DFT results

## AlCo (R-3m, rhombohedral), (11-20) facet, 9.4 Å slab
DFT (PBEsol) results
mean distance to the nearest neighbour: 2.427 Å
distance between the film's outermost nuclei: 8.233 Å
shortest distance between two atoms: 2.327 Å

## Co5Fe (P2/m, monoclinic), (001) facet, 6.0 Å slab
DFT (PBEsol) results
mean distance to the nearest neighbour: 2.431 Å
distance between the film's outermost nuclei: 3.992 Å
shortest distance between two atoms: 2.423 Å

## FeSi-type RuSi (P213), (001) surface, 16.6 Å film
DFT (PBE) results
mean distance to the nearest neighbour: 2.399 Å
distance between the film's outermost nuclei: 14.89 Å
shortest distance between two atoms: 2.380 Å

## rock-salt InN (Fm-3m), (110) surface, 6.6 Å film
DFT (PBEsol) results
mean distance to the nearest neighbour: 2.208 Å
distance between the film's outermost nuclei: 4.813 Å
shortest distance between two atoms: 2.178 Å